First-principles data

We ran LAK on r2SCAN geometries on a Zn atom (bonded to 4 O; 3.70 Å from the defect) at interstitial H (charge +1; as a hydroxyl; nearest metals Zn at 2.4 Å, Ga at 2.6 Å, Ga at 2.6 Å, In at 3.1 Å and Zn at 3.2 Å) in amorphous InGaZnO4 with a low mass density of 5.53 g cm⁻³ (remark: such values missed their lab check; a learned potential made the glass) and found that its quadrupole coupling C_Q of ⁶⁷Zn is -21.6 MHz.